Computed values

With r²SCAN+rVV10, we obtain for triclinic Ba2InSe4 in P-1 a Bader partial charge averaged over Ba sites of 1.47 e, a Bader partial charge averaged over In sites of 1.10 e and a Bader partial charge averaged over Se sites of -1.01 e.

With r2SCAN meta-GGA, we obtain for tetragonal LiSr2Pt4Si3 in P-4m2 a resistivity–mean free path product along the worst axis of 26.7 ×10⁻¹⁶ Ω m².

With r²SCAN with spin–orbit coupling, we obtain for triclinic RbAgBr6 in P-1 a hole-band spin splitting of 0.00 meV, a valence-band linear Rashba/Dresselhaus spin-splitting coefficient of 0.00 eV Å, a CB spin splitting of 0.00 meV and a conduction band spin splitting parameter αc of 0.00 eV Å.

Calculations on orthorhombic Ce4AsP3 in Pmmm with r²SCAN+rVV10 yield a net magnetization of 0.5 μ_B/atom.

With r2SCAN meta-GGA, we obtain for tetragonal Sc3PtAu2 in P4/mmm a CIELAB lightness L* of 67, a CIELAB a* of 13, a b* value of 23 and a CIELAB chroma of 26.

With r2SCAN meta-GGA, we obtain for Mg8GaSn2 in C2/m a ħω_p of 5.63 eV, an rms Fermi velocity ⟨v_F²⟩^(1/2) of 8.88 ×10⁵ m/s, a ρλ of 14.5 ×10⁻¹⁶ Ω m², a lowest free-carrier plasma energy of 5.21 eV, a maximum plasma frequency of 6.01 eV and a product of resistivity and electron mean free path along the most favourable axis of 13.2 ×10⁻¹⁶ Ω m².

With r2SCAN meta-GGA, we obtain for orthorhombic Au5Ga in Cmmm a distance between the nearest gold and gallium atoms of 2.82 Å and a nearest-neighbour spacing d(Au–Au) of 2.86 Å.

With r²SCAN+rVV10, we obtain for In3GaBi in P21/m an unscreened free-electron (Drude) plasma energy of 4.96 eV, a smallest principal Drude plasma energy ħω_p of 4.57 eV, a position of the lowest plasmon resonance of 11.81 eV, a −Re(ε)/Im(ε) at a wavelength of 633 nm of 0.74, a fraction of incident sunlight absorbed by an opaque specimen of 22 % and a light transmittance τv of a 10 nm layer of 10 %.